| Formula | Symmetry | System | Method | Lattice thermal conductivity within one 100 nm grain (a) [W/(m K)] | Lattice thermal conductivity within one 100 nm grain (b) [W/(m K)] | Lattice thermal conductivity within one 100 nm grain (c) [W/(m K)] |
|---|---|---|---|---|---|---|
| InAlWO6 | P-31c | at 600 K | r2SCAN | 3.4 | 3.4 | 2.9 |